First-principles data

CCSD(T)//ωB97X-D3(BJ) predicts that the process AlFI(g) + e⁻ → AlF(g) + I⁺(g) + 2e⁻ (remark: not checked against measurements) has a reaction threshold energy from thermochemistry at 0 K of 11.63 eV. PBE0-D3(BJ)//ωB97X-D3(BJ) gives gaseous SiF3(OSiMe3) (name: trifluoro(trimethylsiloxy)silane) (remark: not checked against measurements; the ion is at best metastable; a dipole-bound anion wouldn't show in this basis) an adiabatic electron affinity E_ea of -0.58 eV. r²SCAN with semicore states gives a Zn atom (bonded to 5 O at 1.91 to 2.43 Å) in low-density amorphous InGaZnO4 (5.53 g/cm³) (melt-quench model no. 7, without defects) (remark: such values missed their lab check; a learned potential made the glass; the sign means little, as η is near 1) a ⁶⁷Zn quadrupolar coupling constant C_Q of -28.6 MHz. RPBE//rev-vdW-DF2 gives atomic Al adsorbed on Al/Ni-terminated NiAl(110) precovered with 12.2 Al per nm² (lateral cell area: 1.64 nm²) (remark: the same calculation in rev-vdW-DF2 missed its lab check on clean surfaces; the surface itself rearranges) a formation energy relative to Al(s) of -0.25 eV.